A substitutional Y impurity at the Si site in β-silicon nitride (P6_3/m, No. 176) (charge +1, spin 1, about Cs symmetry, nucleus: N with 3 Si at 1.74 to 1.78 Å, 2.78 Å from the atom with the most spin, mean of 2 alike) was studied in PBEsol on HSE06 geometries, where its isotropic ¹⁴N hyperfine coupling a equals 2.87 MHz, its axial ¹⁴N hyperfine coupling b (A∥ = a + 2b) equals 3.31 MHz, its quadrupole coupling eQVzz/h of ¹⁴N equals -1.15 MHz and its net spin on the atom (in its Voronoi cell) equals 0.123 electrons.